Computed values

Within PBE, a sheet of Sn<sub>2</sub>S<sub>3</sub>Se (remark: doubtful) is found to have an ionization potential of 6.57 eV. A sheet of CdNi<sub>2</sub>Br<sub>6</sub> was studied in HSE06, where its ionization potential equals 7.41 eV. Within r2SCAN, a sheet of ZrSe<sub>2</sub> (zirconium diselenide) (at the lattice parameters of SnSe<sub>2</sub>) is found to have an ionization potential of 6.14 eV. Within PBE, a sheet of Ge<sub>2</sub>SSe (strained +1% along both in-plane axes) is found to have an ionization potential of 4.88 eV.